Computed values

Calculations on gray As (under a pressure of 2 GPa, starting symmetry C2/m) with optB88-vdW yield an enthalpy relative to the Cmce structure of -36.23 meV/atom.